Simulation summary

Task: estimate the r2SCAN result for Sr2CaPt7Si2 (R-3m).
Answer: mean Bader basin volume (Sr) 17.5 Å³, mean Bader basin volume (Ca) 13.1 Å³, mean Bader basin volume (Pt) 22.7 Å³ and mean Bader basin volume (Si) 8.7 Å³

Q: What does r2SCAN give for BLaO5Te (Pbca, #61)?
A: The hole mass (along c) is 4.0 m_e, the hole mass (along b) is 6.3 m_e and the hole mass (along a) is 10 m_e.

Task: estimate the HSE06 result for CaMgRh4 (F-43m).
Answer: computed band gap 0.00 eV

Task: estimate the r2SCAN result for AuGaS2 (I-42d, #122).
Answer: energy above hull 107 meV/atom, cohesive energy 3.49 eV/atom, density 6.49 g/cm³ and formation energy with spin-orbit coupling -0.434 eV/atom